{"formula": "CH3O(a) → CH3(a) + O(a) on the Ru(0001) facet", "xc": "r2SCAN+rVV10//rev-vdW-DF2", "remark": "the same calculation in rev-vdW-DF2 missed its lab check", "activation barrier relative to the adsorbed reactant [eV]": 1.35}